MnCo2Sn [Fm-3m], Zn substituting for Co, 1 in 16 by GGA-PBEsol -> substitution energy 0.97 eV